Calculated properties

At the r2SCAN meta-GGA level, KMgH9C2O10 (space group P-1) shows a calculated widest gap near the Fermi level of 5.790 eV and a calculated gap between filled and empty levels of 5.790 eV. At the DFT-LDA level, Se-site I (next to 2 Hg and 2 Zn) in Hg1 S1 Se2 Zn2 (space group Cm) (substitution level 1/12) shows a calculated widest gap near the Fermi level of 0.231 eV and a calculated gap between filled and empty levels of 0.000 eV. At the r²SCAN+D3(BJ)-ATM level, a neutral Au-on-Al antisite defect in Al1 Au1 Hf1 (space group F-43m) (48 atoms/cell) shows a calculated widest gap near the Fermi level of 0.643 eV and a calculated gap between filled and empty levels of 0.000 eV. At the r²SCAN+rVV10 level, Ge1 O4 Ti1 (space group Pmmm) shows a calculated widest gap near the Fermi level of 1.905 eV and a calculated gap between filled and empty levels of 1.905 eV.